DFT results

bixbyite-type Y2O3(111) fluorinated to 9.3 F atoms/nm², surface Y atom (bonded to 4 O and 2 F; 0.9 Å below the surface's top heavy atom) / HSE06 ΔSCF on r2SCAN+rVV10 geometries (remark: its lab check passed, but had no case like this; one of several forms of this termination; its calibration, in a metal, may not carry over; less sure for a transition metal in a compound) / Y 3d5/2 photoelectron peak position on a vacuum-referenced binding-energy scale calibrated with one experimental line: 162.05 eV
gaseous tris(N,N'-diisopropylformamidinato)yttrium (Y(iPr-fmd)3), Y atom (bonded to 6 N and 3 C), molecule in isolation / RPBE ΔSCF on r2SCAN+rVV10 geometries (remark: its lab check passed, but lacked some of these elements; its calibration, in a metal, may not carry over; less sure for a transition metal in a compound) / Y 3d5/2 photoelectron peak position on a vacuum-referenced binding-energy scale calibrated with one experimental line: 162.09 eV